Calculated properties

1. FeV3O8 (P-1): r2SCAN+U cell volume per atom 11.5 Å^3/atom
2. Ta₆Mo₅Ni (Immm): r²SCAN cell volume per atom 16.3 Å^3/atom
3. MgZnAl14 (Amm2): r²SCAN cell volume per atom 16.2 Å^3/atom
4. BaAg₂Al₄ (Cmmm): r²SCAN cell volume per atom 21.5 Å^3/atom
5. Er2YbS4 (Pnma): r²SCAN cell volume per atom 22.6 Å^3/atom
6. SrBiFeO₄ (P2₁/m): r2SCAN+U cell volume per atom 16.9 Å^3/atom
7. BaAg₂O₂ (I4₁/amd): r²SCAN cell volume per atom 18.5 Å^3/atom
8. YPu₂F₈ (C2/m): r2SCAN+U cell volume per atom 16.9 Å^3/atom
9. C₁₅H₉NO₆ (P2₁/m): r2SCAN+rVV10 cell volume per atom 10.3 Å^3/atom
10. Co6OF11 (C2): r2SCAN+U cell volume per atom 11.5 Å^3/atom
11. NbB5O10 (P21/c): r²SCAN cell volume per atom 13.1 Å^3/atom
12. PaSnI₆ (C2/m): r2SCAN+rVV10 cell volume per atom 43.9 Å^3/atom
13. La₃MgRh₈ (R3m): r²SCAN cell volume per atom 18.1 Å^3/atom
14. La₃Mg₂Rh₃ (P6₃/mcm): r²SCAN cell volume per atom 22.7 Å^3/atom
15. La₂PtSi₂ (C2/m): r²SCAN cell volume per atom 23.7 Å^3/atom
16. V₈Al₃ (C2/m): r²SCAN cell volume per atom 13.8 Å^3/atom